crystal  symmetry  case  method  result
Bi2AsS  R-3m  -  r²SCAN+rVV10  average Bader charge of Bi 0.82 e; average Bader charge of As -0.73 e; average Bader charge of S -0.90 e
titanium digermanide  Cmcm  -  DFT-r2SCAN  Drude plasma energy ħΩ_p 2.96 eV; root mean square (RMS) electron velocity on the Fermi surface 4.49 ×10⁵ m/s; ρ_0λ product 26.7 ×10⁻¹⁶ Ω m²; minimum plasma energy ħω_p 1.91 eV; maximum Drude plasma frequency 3.43 eV; resistivity × MFP along the best axis 20.4 ×10⁻¹⁶ Ω m²
La2CuFeO6  P2_1/c  -  r²SCAN+U  effective electron mass in the b direction 1.1 mₑ; effective electron mass in the a direction 1.3 mₑ; effective electron mass along c* 2.0 mₑ
ordered Ba0.25Sr0.5Ca0.25Te  P2/m  -  r²SCAN+rVV10 shifted to the HSE06 gap  calculated onset–gap separation (E_onset − E_gap) 0.60 eV; direct-transition absorption onset at α = 10 × 10⁴ cm⁻¹ 3.17 eV; optical absorption coefficient for vertical transitions at a wavelength of 589 nm 0.00 per μm; limiting efficiency of a 0.5-micrometre-thick solar cell based on the direct absorption spectrum 5.5 %
Cs2HgTl2Te2  C2/m  -  r²SCAN+rVV10 shifted to the HSE06 gap  n(589 nm) at 8° from c 3.22; refractive index at 589 nm for light polarized along b 3.51; index of refraction at 589 nm approximately perpendicular to the bc-plane 4.52
Ni5AlB2  Immm  -  DFT-r2SCAN  V/N 10.0 Å^3/atom
C11H15N3O6S  P2_1  -  r²SCAN+SOC  spin-splitting energy ΔE (VB) 0.00 meV; spin splitting of the conduction band 0.00 meV
SrAu4Sb  F-43m  121Sb Mössbauer spectrum  DFT-r2SCAN  Sb isomer shift relative to InSb -3.34 mm/s; e²qQ for Sb 0.00 mm/s